First-principles data

Crystal & Space group & Method & Remark & Result \\
\hline
TiS₃(001)/Cs₂PtC₂(101̄0) heterojunction & - & r2SCAN+rVV10 with HSE06 band edges & - & valence offset (film less substrate) -1.05 eV; conduction offset (film less substrate) -1.48 eV \\
NaInSe₂(101̄4) on a ZnIn₂Se₄(100) substrate & - & r2SCAN+rVV10 & - & work of separation 0.224 J/m²; shortest distance across 2.94 Å; interface dipole 0.0907 eV \\
LaPt₂(111) on a Nd(0001) substrate & - & r2SCAN+rVV10 & - & work of separation 2.78 J/m²; shortest distance across 2.78 Å; contact potential 0.514 eV \\
trigonal SiO₂(011̄1)/MnF₂(100) heterojunction & - & r2SCAN+rVV10 with HSE06 band edges & - & valence offset (film less substrate) -2.27 eV; conduction offset (film less substrate) 0.781 eV \\
C2/c PrNbO4(110) on Fd-3m Si(111), fit 3 & - & r2SCAN+rVV10 & - & shortest distance across 1.68 Å \\
β-AlInₓGa₁₋ₓO₃ (x = 0.5)–β-AlGaO₃ heterointerface (substrate: β-Ga₂O₃(2̄01)) & - & a dielectric-dependent hybrid + spin-orbit coupling & - & electron barrier from the first layer into the second 0.520 eV; calculated first layer's gap 5.13 eV; calculated second layer's gap 6.05 eV \\
R-3m KSmS2(10-11) on Fd-3m Si(100), fit 4 & - & r2SCAN+rVV10 with HSE06 band edges & 4f levels left out & valence offset (film less substrate) -1.85 eV; conduction offset (film less substrate) 0.124 eV \\
GaAs₁₋ₓPₓ (x = 0.3125)–Hg₀.₁₈₇₅Zn₀.₃₇₅Mg₀.₄₃₇₅S heterointerface (substrate: GaAs(110)) & - & HSE06 + spin-orbit coupling & - & hole barrier from the first layer into the second 1.54 eV; calculated first layer's gap 1.50 eV; calculated second layer's gap 2.83 eV \\
Sn₅O₂(PO₄)₂ & P1̄ & derived from HSE06 and from an estimate of the branch point (r2SCAN) & - & shifted height of the branch point above the conduction-band bottom -2.119 eV \\
monolayer PtSe₂ stacked on monolayer ZrSe₂ & - & r2SCAN+rVV10 with HSE06 band edges & - & electron barrier from the lower sheet into the upper 0.755 eV \\
VN(100) on a Cs₂PtCl₆(100) substrate & - & r2SCAN+rVV10 & this method failed a lab check: work of separation & work of separation 0.229 J/m² \\
SrCaGe(001) on a rhombohedral Al₂O₃(112̄3) substrate, lattice match 3 & - & r2SCAN+rVV10 & - & work of separation 1.85 J/m²; shortest distance across 2.36 Å; interface dipole 0.0415 eV \\
In₀.₁₂₅Al₀.₇₅Ga₀.₁₂₅As–GaAs₁₋ₓPₓ (x = 0.1875) heterointerface (substrate: GaAs(001)) & - & HSE06 + spin-orbit coupling & - & electron barrier from the first layer into the second -0.108 eV; hole barrier from the first layer into the second -0.300 eV; calculated first layer's gap 1.87 eV; calculated second layer's gap 1.46 eV \\
I4/mmm HfH2(101) on Im-3m W(111), fit 4 & - & r2SCAN+rVV10 & - & work of separation 3.22 J/m²; shortest distance across 1.82 Å; contact potential -0.450 eV \\
Y₂Si₂O₇(110)/HfSe₂(0001) heterojunction & - & r2SCAN+rVV10 with HSE06 band edges & - & valence offset (film less substrate) -1.29 eV; conduction offset (film less substrate) 4.33 eV \\
HgCdTe₂(001) [zincblende (100)] on a MgTa₂O₆(100) substrate & - & r2SCAN+rVV10 & - & work of separation 0.420 J/m²; shortest distance across 2.94 Å; interface dipole -0.567 eV \\
KAuO₂(010)/BaSnO₃(100) heterojunction & - & r2SCAN+rVV10 with HSE06 band edges & - & valence offset (film less substrate) 1.38 eV; conduction offset (film less substrate) 1.69 eV \\
rhombohedral perovskite-structured LaAlO₃(101̄4)/Ni(001) interface & - & r2SCAN+rVV10 & - & spacing 1.61 Å \\
PbSnO₃–SrSnO₃ heterointerface (substrate: SrSnO₃(001)) & - & a dielectric-dependent hybrid + spin-orbit coupling & - & hole barrier from the first layer into the second 1.23 eV; calculated first layer's gap 3.01 eV; calculated second layer's gap 4.28 eV \\
Ag₃PSe₄(010) on a SrF₂(111) substrate & - & r2SCAN+rVV10 & - & work of separation 0.344 J/m²; shortest distance across 2.57 Å; interface dipole 0.444 eV \\
cubic C(100) on a GaAs(100) substrate & - & r2SCAN+rVV10 & - & work of separation 2.93 J/m²; shortest distance across 2.01 Å \\
film of Ti(101̄0) on CaGa₄O₇(100) & - & r2SCAN+rVV10 with HSE06 band edges & this method failed a lab check: a barrier's change between two metals on one substrate & electron barrier 0.119 eV; hole barrier 4.37 eV \\
SbTa/a-ZrO₂ & - & r²SCAN & a learned potential made the glass; this method failed a lab check: effective work function on HfO₂ & effective work function 4.50 eV \\
Nb₂B₃(010) on an Au(100) substrate & - & r2SCAN+rVV10 & - & work of separation 3.36 J/m²; shortest distance across 2.68 Å; contact potential -1.15 eV \\
monolayer InOCl stacked on monolayer BiClTe & - & HSE06 with r2SCAN's spin-orbit shift & - & calculated lower sheet's gap 1.54 eV; calculated upper sheet's gap 4.25 eV \\
BaMg₂Sb₂(0001)/InI(111) heterojunction, lattice match 2 & - & r2SCAN+rVV10 with HSE06 band edges & - & valence offset (film less substrate) 0.539 eV; conduction offset (film less substrate) 0.289 eV \\
Fd-3m Si(110) on R-3m B6As(10-11) & - & r2SCAN+rVV10 & - & shortest distance across 1.98 Å; interface dipole -0.556 eV \\
Pb(110) on a Li₂CN₂(101) substrate & - & r2SCAN+rVV10 & this method failed a lab check: work of separation & work of separation 0.312 J/m² \\
AuBr(001)/YN(100) heterojunction & - & r2SCAN+rVV10 with HSE06 band edges & - & valence offset (film less substrate) -1.25 eV; conduction offset (film less substrate) 0.185 eV \\
CdTa/a-SiO₂ & - & r2SCAN with HSE06 band edges & a learned potential made the glass; doubtful & hole barrier 5.56 eV \\
MgPSe₃(0001)/CdZnTe₂(100) [zincblende (110)] heterojunction & - & r2SCAN+rVV10 with HSE06 band edges & - & valence offset (film less substrate) -1.36 eV; conduction offset (film less substrate) 0.108 eV \\
SrHfO₃(101) on a SrTiO₃(100) substrate, lattice match 3 & - & r2SCAN+rVV10 & - & work of separation 3.04 J/m²; shortest distance across 1.95 Å; interface dipole -2.70 eV \\